[HSE06 on r²SCAN geometries] carborundum (F-43m, #216), intrinsic stacking fault (ISF) on (111), ε∥ = −2% (biaxial, in-plane, tension positive), repeat distance 51 Å (remark: not checked against measurements): theoretical band gap of the perfect crystal = 2.103 eV
[r²SCAN] indium monoarsenide (P6₃mc, #186), (0001) ESF, periodic images 53 Å apart (remark: not checked against measurements): theoretical band gap of the perfect crystal = 0.139 eV
[HSE06 on r²SCAN geometries] aluminium arsenide (F-43m, #216), intrinsic stacking fault (ISF) on (111), periodic images 46 Å apart: theoretical band gap of the perfect crystal = 2.088 eV
[r²SCAN] indium mononitride (P6₃mc, #186), (0001) ESF, periodic images 54 Å apart (remark: not checked against measurements): theoretical band gap of the perfect crystal = 0.08 eV
[r²SCAN] boron nitride (P6₃mc, #186), deformation-type intrinsic stacking fault (I2) on (0001), periodic images 50 Å apart (remark: not checked against measurements): theoretical band gap of the perfect crystal = 5.735 eV
[r²SCAN] zinc monoxide (P6₃mc, #186), IDB*-type inversion domain boundary on the (10-10) plane, normal strain of −3% across the plane (negative = compressive), σ⊥ held at the resulting value and its work included, one per 30 Å in a periodic cell (remark: not checked against measurements): theoretical band gap of the perfect crystal = 1.256 eV
[TASK on r²SCAN geometries] cadmium(II) selenide (P6₃mc, #186), IDB*-type inversion domain boundary on the (10-10) plane, laterally translated relative to the ideal structure, repeat distance of 30 Å (remark: not checked against measurements): theoretical band gap of the perfect crystal = 2.112 eV
[r²SCAN] ZnS (F-43m), coherent twin boundary on (111), a rotation twin, under 3% compressive strain along the plane's normal, counting the work against that constant stress, repeated every 36 Å (remark: not checked against measurements): theoretical band gap of the perfect crystal = 2.721 eV
[TASK on r²SCAN geometries] beryllium monoxide (P6₃mc, #186), IDB*-type inversion domain boundary on the (11-20) plane, periodic images 30 Å apart (remark: not checked against measurements): theoretical band gap of the perfect crystal = 9.925 eV
[HSE06 on r²SCAN geometries] GaAs (F-43m), intrinsic stacking fault on (111), under 2% tensile biaxial strain in the plane, repeated every 45 Å (remark: not checked against measurements): theoretical band gap of the perfect crystal = 0.952 eV
[TASK on r²SCAN geometries] gallium(III) antimonide (F-43m, #216), (111) coherent twin boundary, rotation twin, 2% biaxial tensile strain in the plane, repeat distance 35 Å (remark: not checked against measurements): theoretical band gap of the perfect crystal = 0.502 eV
[HSE06 on r²SCAN geometries] InP (F-43m), intrinsic stacking fault on (111), repeated every 48 Å: theoretical band gap of the perfect crystal = 1.350 eV
[r²SCAN] GaP (F-43m), intrinsic stacking fault on (111), under 2% compressive biaxial strain in the plane, repeated every 44 Å (remark: not checked against measurements): theoretical band gap of the perfect crystal = 1.659 eV
[HSE06 on r²SCAN geometries] aluminium antimonide (F-43m, #216), (111) coherent twin boundary, rotation-type twin, normal tensile strain ε⊥ = 3%, enthalpy at the fixed stress of that strain, twin-to-twin separation 36 Å (remark: not checked against measurements): theoretical band gap of the perfect crystal = 1.674 eV
[HSE06 on r²SCAN geometries] indium monoantimonide (F-43m, #216), intrinsic stacking fault (ISF) on (111), normal strain of −3% across the plane (negative = compressive), σ⊥ held at the resulting value and its work included, one per 51 Å in a periodic cell (remark: not checked against measurements; the cell has little or no gap): theoretical band gap of the perfect crystal = 0.322 eV
[r²SCAN] boron monoarsenide (F-43m, #216), (111) coherent twin boundary, rotational twin, periodic array with a spacing of 36 Å (remark: not checked against measurements): theoretical band gap of the perfect crystal = 1.375 eV